Calculated properties

C$_6$H$_{12}$N$_2$O$_4$Pd (P$\bar{1}$) by r2SCAN+rVV10 -> bulk modulus B 18 GPa
trigonal Se (P3121) by r2SCAN+rVV10 -> bulk modulus B 20 GPa [experimental value: bulk modulus 9.1 GPa (hexagonal, 298 K)]
CuSe3I (R-3m) by r2SCAN+rVV10 -> bulk modulus B 26 GPa
Mn$_4$PdS$_8$ (C2/m) by DFT (r2SCAN) -> bulk modulus B 55 GPa
epidote (Ca$_2$FeAl$_2$Si$_3$O$_{12}$(OH)) by r2SCAN+U -> bulk modulus B 120 GPa
LaFeAl$_9$ (P6$_3$/mmc) by DFT (r2SCAN) -> bulk modulus B 90 GPa
TmCuSi (P63/mmc) by DFT (r2SCAN) -> bulk modulus B 106 GPa
HoRhIn (P$\bar{6}$2m) by DFT (r2SCAN) -> bulk modulus B 110 GPa